Calculated properties

- Mg3AgZn8 (space group P3m1): r2SCAN Vzz at the Ag nucleus 1.88 ×10²¹ V/m², EFG asymmetry parameter η at the Ag site 0.00
- CsAgHfS3 (space group P21/m): r2SCAN+rVV10 Vzz at the Cs nucleus -7.88 ×10²¹ V/m², EFG asymmetry parameter η at the Cs site 0.98, magnitude of CQ(Cs) 0.654 MHz, highest pure quadrupole resonance frequency of cesium 0.126 MHz, Vzz at the Ag nucleus -1.11 ×10²¹ V/m², EFG asymmetry parameter η at the Ag site 0.07
- Cs2TlCd2Br7 (space group I4/mmm): r2SCAN+rVV10 Vzz at the Cs nucleus -1.49 ×10²¹ V/m², EFG asymmetry parameter η at the Cs site 0.00, magnitude of CQ(Cs) 0.124 MHz, highest pure quadrupole resonance frequency of cesium 0.027 MHz, Vzz at the Tl nucleus 0.063 ×10²¹ V/m², EFG asymmetry parameter η at the Tl site 0.00
- CrSnTaO6 (space group P-31c): r2SCAN+U Vzz at the Cr nucleus 0.40 ×10²¹ V/m², EFG asymmetry parameter η at the Cr site 0.03, magnitude of CQ(Cr) 1.46 MHz, highest pure quadrupole resonance frequency of chromium 0.729 MHz, Vzz at the Sn nucleus 4.80 ×10²¹ V/m², EFG asymmetry parameter η at the Sn site 0.00
- Zr4CoNiBi2 (space group Pm): r2SCAN Vzz at the Co nucleus -4.84 ×10²¹ V/m², EFG asymmetry parameter η at the Co site 0.06, magnitude of CQ(Co) 49.2 MHz, highest pure quadrupole resonance frequency of cobalt 10.5 MHz, Vzz at the Ni nucleus -4.41 ×10²¹ V/m², EFG asymmetry parameter η at the Ni site 0.10
- Tl2CdGeBr6 (space group R3): r2SCAN+rVV10 Vzz at the Cd nucleus 1.23 ×10²¹ V/m², EFG asymmetry parameter η at the Cd site 0.00, Vzz at the Ge nucleus 0.51 ×10²¹ V/m², EFG asymmetry parameter η at the Ge site 0.00, magnitude of CQ(Ge) 2.41 MHz, highest pure quadrupole resonance frequency of germanium 0.401 MHz
- Gd2SnH2 (space group I4/mmm): r2SCAN Vzz at the H nucleus -0.20 ×10²¹ V/m², EFG asymmetry parameter η at the H site 0.09, magnitude of CQ(H) 0.014 MHz, highest pure quadrupole resonance frequency of hydrogen 0.010 MHz
- PbBi6S10 (space group R-3m): r2SCAN+rVV10 Vzz at the Pb nucleus -2.03 ×10²¹ V/m², EFG asymmetry parameter η at the Pb site 0.00
- LaRhSbO (space group P4/nmm): r2SCAN Vzz at the La nucleus 8.72 ×10²¹ V/m², EFG asymmetry parameter η at the La site 0.00, magnitude of CQ(La) 43.4 MHz, highest pure quadrupole resonance frequency of lanthanum 9.31 MHz, Vzz at the Rh nucleus 2.42 ×10²¹ V/m², EFG asymmetry parameter η at the Rh site 0.00
- BaSr2In6O12 (space group P-6): r2SCAN Vzz at the Ba nucleus 30.1 ×10²¹ V/m², EFG asymmetry parameter η at the Ba site 0.00, magnitude of CQ(Ba) 172 MHz, highest pure quadrupole resonance frequency of barium 85.8 MHz
- GdMoO4 (space group I4_1/amd): r2SCAN+U Vzz at the Gd nucleus 13.5 ×10²¹ V/m², EFG asymmetry parameter η at the Gd site 0.00, magnitude of CQ(Gd) 416 MHz, highest pure quadrupole resonance frequency of gadolinium 208 MHz, Vzz at the Mo nucleus 1.41 ×10²¹ V/m², EFG asymmetry parameter η at the Mo site 0.03
- La6IrO12 (space group R-3): r2SCAN Vzz at the La nucleus -19.7 ×10²¹ V/m², EFG asymmetry parameter η at the La site 0.56, magnitude of CQ(La) 98.2 MHz, highest pure quadrupole resonance frequency of lanthanum 20.4 MHz
- NiCuAl (space group Pnma): r2SCAN Vzz at the Ni nucleus -2.63 ×10²¹ V/m², EFG asymmetry parameter η at the Ni site 0.10, magnitude of CQ(Ni) 10.3 MHz, highest pure quadrupole resonance frequency of nickel 5.17 MHz, Vzz at the Cu nucleus 2.38 ×10²¹ V/m², EFG asymmetry parameter η at the Cu site 0.37
- LiAuCm4O8 (space group Cmmm): r2SCAN Vzz at the Li nucleus 0.33 ×10²¹ V/m², EFG asymmetry parameter η at the Li site 0.00, magnitude of CQ(Li) 0.323 MHz, highest pure quadrupole resonance frequency of lithium 0.162 MHz
- MoNiPd (space group Imm2): r2SCAN Vzz at the Mo nucleus 1.65 ×10²¹ V/m², EFG asymmetry parameter η at the Mo site 0.42, magnitude of CQ(Mo) 0.876 MHz, highest pure quadrupole resonance frequency of molybdenum 0.255 MHz, Vzz at the Ni nucleus -2.66 ×10²¹ V/m², EFG asymmetry parameter η at the Ni site 0.78
- ordered AuSn0.5Ge0.5 (space group R-3m): r2SCAN Vzz at the Sn nucleus -0.78 ×10²¹ V/m², EFG asymmetry parameter η at the Sn site 0.03, Vzz at the Ge nucleus 3.42 ×10²¹ V/m², EFG asymmetry parameter η at the Ge site 0.01, magnitude of CQ(Ge) 16.2 MHz, highest pure quadrupole resonance frequency of germanium 2.70 MHz
- Rb3Y2ScS6 (space group C2/m): r2SCAN+rVV10 Vzz at the Y nucleus 2.50 ×10²¹ V/m², EFG asymmetry parameter η at the Y site 0.03, Vzz at the Sc nucleus 0.41 ×10²¹ V/m², EFG asymmetry parameter η at the Sc site 0.21, magnitude of CQ(Sc) 2.16 MHz, highest pure quadrupole resonance frequency of scandium 0.461 MHz
- Bi2GaO5 (space group C2/c): r2SCAN Vzz at the Ga nucleus -2.49 ×10²¹ V/m², EFG asymmetry parameter η at the Ga site 0.47, magnitude of CQ(Ga) 10.3 MHz, highest pure quadrupole resonance frequency of gallium 5.34 MHz
- Y3Ni2Ge2 (space group Immm): r2SCAN Vzz at the Ni nucleus -3.65 ×10²¹ V/m², EFG asymmetry parameter η at the Ni site 0.16, magnitude of CQ(Ni) 14.3 MHz, highest pure quadrupole resonance frequency of nickel 7.17 MHz, Vzz at the Ge nucleus 3.53 ×10²¹ V/m², EFG asymmetry parameter η at the Ge site 0.64
- YZrCu2Ga2 (space group P-6m2): r2SCAN Vzz at the Cu nucleus 3.76 ×10²¹ V/m², EFG asymmetry parameter η at the Cu site 0.00, magnitude of CQ(Cu) 20.0 MHz, highest pure quadrupole resonance frequency of copper 10.0 MHz, Vzz at the Ga nucleus 9.81 ×10²¹ V/m², EFG asymmetry parameter η at the Ga site 0.00
- La5RuIn (space group P4/mmm): r2SCAN Vzz at the Ru nucleus -2.51 ×10²¹ V/m², EFG asymmetry parameter η at the Ru site 0.00, magnitude of CQ(Ru) 27.9 MHz, highest pure quadrupole resonance frequency of ruthenium 8.36 MHz, Vzz at the In nucleus -2.34 ×10²¹ V/m², EFG asymmetry parameter η at the In site 0.00
- HfZrCu (space group Cmcm): r2SCAN Vzz at the Hf nucleus 1.43 ×10²¹ V/m², EFG asymmetry parameter η at the Hf site 0.99, magnitude of CQ(Hf) 116 MHz, highest pure quadrupole resonance frequency of hafnium 22.3 MHz, Vzz at the Zr nucleus -0.83 ×10²¹ V/m², EFG asymmetry parameter η at the Zr site 0.81
- MnRhSnO6 (space group P4_2nm): r2SCAN+U Vzz at the Mn nucleus 1.84 ×10²¹ V/m², EFG asymmetry parameter η at the Mn site 0.84, magnitude of CQ(Mn) 14.7 MHz, highest pure quadrupole resonance frequency of manganese 3.99 MHz, Vzz at the Rh nucleus -14.7 ×10²¹ V/m², EFG asymmetry parameter η at the Rh site 0.34
- Mg2Ir2Ge (space group P4/mbm): r2SCAN Vzz at the Mg nucleus 2.14 ×10²¹ V/m², EFG asymmetry parameter η at the Mg site 0.35, magnitude of CQ(Mg) 10.3 MHz, highest pure quadrupole resonance frequency of magnesium 3.02 MHz, Vzz at the Ge nucleus 18.5 ×10²¹ V/m², EFG asymmetry parameter η at the Ge site 0.00